MACE-MPA-0 (machine-learned potential) run on InGa₂AsSb₂ in P3m1 finished: formation energy from the elements = -0.15 eV per atom
DFT (r2SCAN) run on Fr₂CuAgTiSe₄ in C222 finished: formation energy from the elements = -1.10 eV per atom
hybrid DFT (HSE06) run on Cd₂SeTe in Pmmn finished: formation energy from the elements = -0.47 eV per atom
DFT (LDA) run on CsLi₂Sb in R3̄m finished: formation energy from the elements = -0.67 eV per atom
DFT (r2SCAN) run on WMoIrPt in Pmmm finished: formation energy from the elements = -0.28 eV per atom
hybrid DFT (HSE06) run on Zr₅Co in P4/mmm finished: formation energy from the elements = 0.05 eV per atom
r2SCAN+D3(BJ)-ATM run on In₅PAs₃Sb in R3m finished: formation energy from the elements = -0.31 eV per atom
DFT-PBEsol run on B5P2AsSb2 in C2 finished: formation energy from the elements = 0.01 eV per atom
DFT-PBEsol run on In₂Al₄P₅As in P3m1 finished: formation energy from the elements = -0.41 eV per atom
hybrid DFT (HSE06) run on TiIrAgAl₆ in P4mm (remark: doubtful: it includes the strain energy of another functional's geometry) finished: formation energy from the elements = -0.23 eV per atom
DFT-PBEsol run on MgBeAsH in P3m1 finished: formation energy from the elements = -0.26 eV per atom
hybrid DFT (HSE06) run on Be₃Hg₂ZnS₆ in P3m1 finished: formation energy from the elements = -0.68 eV per atom
r2SCAN+rVV10 run on Rb3HCl2 in P-3m1 finished: formation energy from the elements = -1.59 eV per atom
OFR2 run on CaCd₂GeSi in I4mm (remark: doubtful: it includes the strain energy of another functional's geometry) finished: formation energy from the elements = -0.21 eV per atom
hybrid DFT (HSE06) run on CrPt2 in Immm (remark: not the ground state; doubtful) finished: formation energy from the elements = 0.20 eV per atom
PET-OMAD-S (machine-learned potential) run on vanadium digermanide in Fddd finished: formation energy from the elements = -0.26 eV per atom
RPA@r2SCAN run on HfSH₂ in R3m (remark: doubtful: it includes the strain energy of another functional's geometry) finished: formation energy from the elements = -0.98 eV per atom
DFT (r2SCAN) run on RhPt3 in P4/mmm finished: formation energy from the elements = -0.01 eV per atom
rev-vdW-DF2 run on Sr₂CaRuSe₆ in I4/m finished: formation energy from the elements = -1.11 eV per atom
DFT (r2SCAN) run on Zn₃CdSSeTe₂ in Cm finished: formation energy from the elements = -0.68 eV per atom
DFT (r2SCAN) run on B₇P₂N₃Sb₂ in R3m finished: formation energy from the elements = 0.28 eV per atom
rVV10 run on niobium germanium carbide MAX phase finished: formation energy from the elements = -0.51 eV per atom
hybrid DFT (HSE06) run on ZnIn3AsTe4 in P1 finished: formation energy from the elements = -0.47 eV per atom
r2SCAN+SOC run on Y₂ZrIr₃ in P3̄m1 finished: formation energy from the elements = -0.84 eV per atom